Crystal & Symmetry & System & Functional & Relative volume variation [%] \\
\hline
hexagonal magnesium boron nitride & P6₃/m, No. 176 & at 12 GPa & DFT (r2SCAN) & -6.877 \\
trigonal ordered Sn₀.₁₂₅Ge₀.₇₅Si₀.₁₂₅ & P3m1, No. 156 & at 0.5 GPa & DFT (r2SCAN) & -0.714 \\
tetragonal ordered Sn₀.₂₅Si₀.₇₅ & P-4m2, No. 115 & at 2 GPa & DFT (r2SCAN) & -2.386 \\
hexagonal tantalum nitride & P-62m, No. 189 & at 2 GPa & DFT (r2SCAN) & -0.603 \\
Al2BPAs2 & P3m1 & at 3 GPa & DFT (r2SCAN) & -3.158 \\
tetragonal PdV₂ & P4/nmm, No. 129 & at 2 GPa & DFT (r2SCAN) & -1.018 \\
rhombohedral SnPb₂Br₆ & R-3m, No. 166 & at 1 GPa & r2SCAN+rVV10 & -4.908 \\
tetragonal ZnBeGe₂N₄ & I-4, No. 82 & at 4.5 GPa & DFT (r2SCAN) & -2.165 \\
Ba2CoAgC & P4/mmm & at 1.5 GPa & DFT (r2SCAN) & -2.722 \\
tetragonal ordered Mg₀.₅Zn₀.₅O & P-4m2, No. 115 & at 10 GPa & DFT (r2SCAN) & -6.059 \\
Sr2Ag2PAs & P-6m2 & at 2 GPa & hybrid DFT (HSE06) & -3.471 \\
tetragonal Zn₂CdS₂Se & I-4m2, No. 119 & at 3 GPa & DFT (r2SCAN) & -3.986 \\
monoclinic tellurium dioxide & C2, No. 5 & at 3 GPa & DFT (PBEsol) & -7.181 \\
trigonal ordered In₀.₅Ga₀.₂₅Al₀.₂₅P & P3m1, No. 156 & at 4 GPa & hybrid DFT (HSE06) & -4.578 \\
rhombohedral Au₆Nb₂Ta & R-3m, No. 166 & at 6 GPa & DFT (r2SCAN) & -2.741 \\
tetragonal ordered Cd₀.₂₅Hg₀.₇₅Te & I-42m, No. 121 & at 3 GPa & DFT (r2SCAN) & -6.192 \\